{"formula": "ZrSnTe4", "sg": "Cmc21", "case": "temperature: 300, mass of: Zr, mass: 178.5", "xc": "Boltzmann equation in r²SCAN+rVV10, with Zr's mass set to 178.5", "remark": "relaxed again to a volume 10% larger than its try's", "r2SCAN Boltzmann-transport lattice thermal conductivity κ_lat at 300 K, averaged over x, y and z, with the mass of one element artificially changed [W m-1 K-1]": 2.63, "phonon thermal conductivity κph in the highest-κ direction at 300 K, from the Boltzmann equation with r2SCAN and a modified mass for one element [W m-1 K-1]": 5.29, "r2SCAN BTE phonon thermal conductivity κph in the direction of poorest heat conduction at 300 K, with one element assigned a different mass [W m-1 K-1]": 0.79, "lattice thermal conductivity anisotropy κ_max/κ_min at 300 K with one element's mass changed (BTE, r2SCAN)": 6.71, "r2SCAN BTE isotope-pure κph at T = 300 K, averaged over directions, with one element assigned a different mass [W m-1 K-1]": 2.67, "average frequency-normalised phonon broadening at 300 K from Boltzmann transport in r2SCAN with a modified mass for one element [%]": 1.36}
{"formula": "Nd2GeO5", "sg": "P21/c", "case": "temperature: 300, mass of: Ge, mass: 28.1", "xc": "Boltzmann equation in r²SCAN, with Ge's mass set to 28.1", "r2SCAN Boltzmann-transport lattice thermal conductivity κ_lat at 300 K, averaged over x, y and z, with the mass of one element artificially changed [W m-1 K-1]": 1.55, "phonon thermal conductivity κph in the highest-κ direction at 300 K, from the Boltzmann equation with r2SCAN and a modified mass for one element [W m-1 K-1]": 1.66, "r2SCAN BTE phonon thermal conductivity κph in the direction of poorest heat conduction at 300 K, with one element assigned a different mass [W m-1 K-1]": 1.40, "lattice thermal conductivity anisotropy κ_max/κ_min at 300 K with one element's mass changed (BTE, r2SCAN)": 1.19, "r2SCAN BTE isotope-pure κph at T = 300 K, averaged over directions, with one element assigned a different mass [W m-1 K-1]": 1.56, "average frequency-normalised phonon broadening at 300 K from Boltzmann transport in r2SCAN with a modified mass for one element [%]": 3.65}
{"formula": "GeS2", "sg": "Fdd2", "case": "temperature: 300, mass of: S, mass: 79.0", "xc": "Boltzmann equation in r²SCAN, with S's mass set to 79", "r2SCAN Boltzmann-transport lattice thermal conductivity κ_lat at 300 K, averaged over x, y and z, with the mass of one element artificially changed [W m-1 K-1]": 0.74, "phonon thermal conductivity κph in the highest-κ direction at 300 K, from the Boltzmann equation with r2SCAN and a modified mass for one element [W m-1 K-1]": 1.00, "r2SCAN BTE phonon thermal conductivity κph in the direction of poorest heat conduction at 300 K, with one element assigned a different mass [W m-1 K-1]": 0.45, "lattice thermal conductivity anisotropy κ_max/κ_min at 300 K with one element's mass changed (BTE, r2SCAN)": 2.23, "r2SCAN BTE isotope-pure κph at T = 300 K, averaged over directions, with one element assigned a different mass [W m-1 K-1]": 0.75, "average frequency-normalised phonon broadening at 300 K from Boltzmann transport in r2SCAN with a modified mass for one element [%]": 2.90}
{"formula": "HgCd4S5", "sg": "R3m", "case": "temperature: 300, mass of: Hg, mass: 112.4", "xc": "Boltzmann equation in r²SCAN, with Hg's mass set to 112.4", "r2SCAN Boltzmann-transport lattice thermal conductivity κ_lat at 300 K, averaged over x, y and z, with the mass of one element artificially changed [W m-1 K-1]": 3.17, "phonon thermal conductivity κph in the highest-κ direction at 300 K, from the Boltzmann equation with r2SCAN and a modified mass for one element [W m-1 K-1]": 3.58, "r2SCAN BTE phonon thermal conductivity κph in the direction of poorest heat conduction at 300 K, with one element assigned a different mass [W m-1 K-1]": 2.34, "lattice thermal conductivity anisotropy κ_max/κ_min at 300 K with one element's mass changed (BTE, r2SCAN)": 1.53, "r2SCAN BTE isotope-pure κph at T = 300 K, averaged over directions, with one element assigned a different mass [W m-1 K-1]": 3.24, "average frequency-normalised phonon broadening at 300 K from Boltzmann transport in r2SCAN with a modified mass for one element [%]": 2.56}
{"formula": "Sc2Si2O7", "sg": "P21/m", "case": "temperature: 300, grain: 20, mass of: Sc, mass: 88.9", "xc": "Boltzmann equation in r²SCAN, with Sc's mass set to 88.9", "r2SCAN Boltzmann-transport lattice thermal conductivity κ_lat at 300 K, averaged over x, y and z, with the mass of one element artificially changed [W m-1 K-1]": 3.95, "phonon thermal conductivity κph in the highest-κ direction at 300 K, from the Boltzmann equation with r2SCAN and a modified mass for one element [W m-1 K-1]": 4.41, "r2SCAN BTE phonon thermal conductivity κph in the direction of poorest heat conduction at 300 K, with one element assigned a different mass [W m-1 K-1]": 3.35, "lattice thermal conductivity anisotropy κ_max/κ_min at 300 K with one element's mass changed (BTE, r2SCAN)": 1.32, "r2SCAN BTE isotope-pure κph at T = 300 K, averaged over directions, with one element assigned a different mass [W m-1 K-1]": 3.95, "average frequency-normalised phonon broadening at 300 K from Boltzmann transport in r2SCAN with a modified mass for one element [%]": 3.41}
{"formula": "double perovskite Sr2ScNbO6", "sg": "P21/c", "case": "temperature: 300, mass of: Sc, mass: 167.3", "xc": "Boltzmann equation in r²SCAN, with Sc's mass set to 167.3", "r2SCAN Boltzmann-transport lattice thermal conductivity κ_lat at 300 K, averaged over x, y and z, with the mass of one element artificially changed [W m-1 K-1]": 3.31, "phonon thermal conductivity κph in the highest-κ direction at 300 K, from the Boltzmann equation with r2SCAN and a modified mass for one element [W m-1 K-1]": 3.43, "r2SCAN BTE phonon thermal conductivity κph in the direction of poorest heat conduction at 300 K, with one element assigned a different mass [W m-1 K-1]": 3.19, "lattice thermal conductivity anisotropy κ_max/κ_min at 300 K with one element's mass changed (BTE, r2SCAN)": 1.07, "r2SCAN BTE isotope-pure κph at T = 300 K, averaged over directions, with one element assigned a different mass [W m-1 K-1]": 3.31, "average frequency-normalised phonon broadening at 300 K from Boltzmann transport in r2SCAN with a modified mass for one element [%]": 3.10}
{"formula": "Na2ZrS3", "sg": "C2/m", "case": "temperature: 300, mass of: Na, mass: 39.1", "xc": "Boltzmann equation in r²SCAN, with Na's mass set to 39.1", "r2SCAN Boltzmann-transport lattice thermal conductivity κ_lat at 300 K, averaged over x, y and z, with the mass of one element artificially changed [W m-1 K-1]": 2.08, "phonon thermal conductivity κph in the highest-κ direction at 300 K, from the Boltzmann equation with r2SCAN and a modified mass for one element [W m-1 K-1]": 2.53, "r2SCAN BTE phonon thermal conductivity κph in the direction of poorest heat conduction at 300 K, with one element assigned a different mass [W m-1 K-1]": 1.57, "lattice thermal conductivity anisotropy κ_max/κ_min at 300 K with one element's mass changed (BTE, r2SCAN)": 1.61, "r2SCAN BTE isotope-pure κph at T = 300 K, averaged over directions, with one element assigned a different mass [W m-1 K-1]": 2.08, "average frequency-normalised phonon broadening at 300 K from Boltzmann transport in r2SCAN with a modified mass for one element [%]": 3.30}
{"formula": "GeSiTe3", "sg": "R3", "case": "temperature: 300, mass of: Te, mass: 8.0", "xc": "Boltzmann equation in r²SCAN+rVV10, with Te's mass set to 8", "r2SCAN Boltzmann-transport lattice thermal conductivity κ_lat at 300 K, averaged over x, y and z, with the mass of one element artificially changed [W m-1 K-1]": 2.25, "phonon thermal conductivity κph in the highest-κ direction at 300 K, from the Boltzmann equation with r2SCAN and a modified mass for one element [W m-1 K-1]": 2.71, "r2SCAN BTE phonon thermal conductivity κph in the direction of poorest heat conduction at 300 K, with one element assigned a different mass [W m-1 K-1]": 1.31, "lattice thermal conductivity anisotropy κ_max/κ_min at 300 K with one element's mass changed (BTE, r2SCAN)": 2.07, "r2SCAN BTE isotope-pure κph at T = 300 K, averaged over directions, with one element assigned a different mass [W m-1 K-1]": 2.28, "average frequency-normalised phonon broadening at 300 K from Boltzmann transport in r2SCAN with a modified mass for one element [%]": 2.00}
{"formula": "Cs4IrO4", "sg": "C2/m", "case": "temperature: 300, mass of: Cs, mass: 39.1", "xc": "Boltzmann equation in r²SCAN, with Cs's mass set to 39.1", "remark": "without scattering by spins", "r2SCAN Boltzmann-transport lattice thermal conductivity κ_lat at 300 K, averaged over x, y and z, with the mass of one element artificially changed [W m-1 K-1]": 1.29, "phonon thermal conductivity κph in the highest-κ direction at 300 K, from the Boltzmann equation with r2SCAN and a modified mass for one element [W m-1 K-1]": 1.52, "r2SCAN BTE phonon thermal conductivity κph in the direction of poorest heat conduction at 300 K, with one element assigned a different mass [W m-1 K-1]": 0.88, "lattice thermal conductivity anisotropy κ_max/κ_min at 300 K with one element's mass changed (BTE, r2SCAN)": 1.72, "r2SCAN BTE isotope-pure κph at T = 300 K, averaged over directions, with one element assigned a different mass [W m-1 K-1]": 1.29, "lattice thermal conductivity along the a axis at 300 K from the Boltzmann transport equation in r2SCAN with the atomic mass of one element changed [W m-1 K-1]": 1.03}
{"formula": "BiScS3", "sg": "Pnma", "case": "temperature: 300, mass of: Sc, mass: 118.0", "xc": "Boltzmann equation in r²SCAN+rVV10, with Sc's mass set to 118", "r2SCAN Boltzmann-transport lattice thermal conductivity κ_lat at 300 K, averaged over x, y and z, with the mass of one element artificially changed [W m-1 K-1]": 2.22, "phonon thermal conductivity κph in the highest-κ direction at 300 K, from the Boltzmann equation with r2SCAN and a modified mass for one element [W m-1 K-1]": 4.02, "r2SCAN BTE phonon thermal conductivity κph in the direction of poorest heat conduction at 300 K, with one element assigned a different mass [W m-1 K-1]": 1.14, "lattice thermal conductivity anisotropy κ_max/κ_min at 300 K with one element's mass changed (BTE, r2SCAN)": 3.52, "r2SCAN BTE isotope-pure κph at T = 300 K, averaged over directions, with one element assigned a different mass [W m-1 K-1]": 2.22, "average frequency-normalised phonon broadening at 300 K from Boltzmann transport in r2SCAN with a modified mass for one element [%]": 2.38}
{"formula": "Sc2GeTe4", "sg": "C2/m", "case": "temperature: 300, grain: 50, mass of: Ge, mass: 118.7", "xc": "Boltzmann equation in r²SCAN, with Ge's mass set to 118.7", "r2SCAN Boltzmann-transport lattice thermal conductivity κ_lat at 300 K, averaged over x, y and z, with the mass of one element artificially changed [W m-1 K-1]": 0.81, "phonon thermal conductivity κph in the highest-κ direction at 300 K, from the Boltzmann equation with r2SCAN and a modified mass for one element [W m-1 K-1]": 1.10, "r2SCAN BTE phonon thermal conductivity κph in the direction of poorest heat conduction at 300 K, with one element assigned a different mass [W m-1 K-1]": 0.54, "lattice thermal conductivity anisotropy κ_max/κ_min at 300 K with one element's mass changed (BTE, r2SCAN)": 2.04, "r2SCAN BTE isotope-pure κph at T = 300 K, averaged over directions, with one element assigned a different mass [W m-1 K-1]": 0.81, "average frequency-normalised phonon broadening at 300 K from Boltzmann transport in r2SCAN with a modified mass for one element [%]": 7.84}
{"formula": "Zn3MoN4", "sg": "Pmn21", "case": "temperature: 300, grain: 20, mass of: Mo, mass: 183.8", "xc": "Boltzmann equation in r²SCAN, with Mo's mass set to 183.8", "r2SCAN Boltzmann-transport lattice thermal conductivity κ_lat at 300 K, averaged over x, y and z, with the mass of one element artificially changed [W m-1 K-1]": 35.42, "phonon thermal conductivity κph in the highest-κ direction at 300 K, from the Boltzmann equation with r2SCAN and a modified mass for one element [W m-1 K-1]": 39.01, "r2SCAN BTE phonon thermal conductivity κph in the direction of poorest heat conduction at 300 K, with one element assigned a different mass [W m-1 K-1]": 32.00, "lattice thermal conductivity anisotropy κ_max/κ_min at 300 K with one element's mass changed (BTE, r2SCAN)": 1.22, "r2SCAN BTE isotope-pure κph at T = 300 K, averaged over directions, with one element assigned a different mass [W m-1 K-1]": 42.06, "average frequency-normalised phonon broadening at 300 K from Boltzmann transport in r2SCAN with a modified mass for one element [%]": 0.60}